DFT results

α-aluminum oxide (space group R-3c, No. 167), pair made of Ca at the Al position and N at the O position (CaAl–NO), spin-1/2 center with charge -1 and roughly C1 symmetry by HSE → net spin on all the Al atoms 0.00 electrons, net spin on all the Ca atoms 0.03 electrons, net spin on all the N atoms 0.85 electrons, net spin on all the O atoms 0.12 electrons
wurtzite AlN (space group P63mc), Hf on Al's site next to Zn on Al's site, charge -1, spin 1/2, about Cs symmetry by r2SCAN on HSE06 geometries → net spin on all the Al atoms 0.35 electrons, net spin on all the Hf atoms 0.31 electrons, net spin on all the N atoms 0.33 electrons, net spin on all the Zn atoms 0.00 electrons